Computed values

SrRhZnSn2 (space group P4/nmm) by r²SCAN => shortest Rh–Sn bond length 2.61 Å, shortest Zn–Sn bond length 2.79 Å, shortest Sr–Sn bond length 3.46 Å
TlAlGeO4 (space group No. 159) by r²SCAN => shortest Al–O bond length 1.74 Å, shortest Ge–O bond length 1.74 Å, shortest Tl–O bond length 2.99 Å
Rb3K2AgBr6 (space group No. 12) by r2SCAN+rVV10 => shortest Ag–Br bond length 2.99 Å, shortest K–Br bond length 3.23 Å, shortest Rb–Br bond length 3.33 Å
VWSn (space group No. 139) by r²SCAN => shortest V–W bond length 2.65 Å, shortest V–Sn bond length 2.82 Å
Mg2Cr3TiS8 (space group No. 166) by r²SCAN => shortest Mg–S bond length 2.42 Å, shortest Cr–S bond length 2.43 Å, shortest Ti–S bond length 2.48 Å
NbNiB (space group C2/m) by r²SCAN => NN B–B separation 1.83 Å, shortest Ni–B bond length 2.15 Å, shortest Nb–B bond length 2.39 Å
V4WRh5 (space group No. 47) by r²SCAN => shortest V–Rh bond length 2.66 Å, shortest W–Rh bond length 2.69 Å
Ag2NpSe3 (space group No. 157) by r2SCAN+rVV10 => shortest Ag–Se bond length 2.58 Å, shortest Np–Se bond length 2.81 Å